Calculated properties

When MoPt5V4 (space group P4/mmm, tetragonal) is calculated with r²SCAN+SOC (remark: doubtful: it includes the strain energy of another functional's geometry), the ΔE_f is -0.55 eV/atom.

When O substituting for C (site 3 of 3) in 6H-SiC (space group P63mc) (1 in 24) is calculated with DFT-PBEsol (remark: doubtful: the cell, or its vacuum, may be too small for this result), the substitutional energy is -0.69 eV.

We ran DFT-r2SCAN on the (100) Ga3Y4Zn surface (space group Imm2, orthorhombic) (7.9 Å thick layer) and found that its workfunction is 3.15 eV.

When NiSi5Zr6 (space group P-1, triclinic) (widely separated impurity pair) is calculated with DFT-PBEsol, the D(E) averaged from about 0.4 eV below to about 0.4 eV above E_F is 0.562 states/eV per atom.

When Ag3Pd4Pt (space group Pm, monoclinic) is calculated with PET-OMAD-S (machine-learned potential), the ΔE_f is -0.02 eV/atom.

When a Ga-on-Zr substitution in S3Zr (space group P2_1/m, monoclinic) (1-in-8 replacement) is calculated with DFT-PBEsol, the cell spin magnetic moment is 1 μB and the largest local magnetic moment (spin contribution) is 0.228 μB.

We ran DFT-HSE06 on Al4Cu2Rh (space group Cmmm, orthorhombic) and found that its D(E) averaged from about 0.4 eV below to about 0.4 eV above E_F is 0.199 states/eV per atom.

We ran r²SCAN+rVV10 on the (010) surface of In2MnNiO6 (space group P21/c) (8.0 Å film) and found that its VBM depth below vacuum is 6.16 eV.